Calculated properties

r2SCAN meta-GGA gives an arsenic atom occupying a germanium lattice site (next to 2 Ge and 2 Sn) in ordered Sn₀.₅Ge₀.₅ (Cm, No. 8) (1 in 18) a DOS within ~0.4 eV of E_F of 0.119 states/eV per atom.

r2SCAN+rVV10 predicts that neutral cobalt on the phosphorus site in MoCoP₂ (P6₃/mmc, No. 194) (32-atom cell, from the pure elements) (remark: doubtful) has a formation energy E_f of 2.78 eV.